Compound  Method  Shortest distance across the interface [Å]  Interface dipole [eV]
film of V₂AlC(0001) on MnTiO₃(0001)  r2SCAN+rVV10  1.97  2.34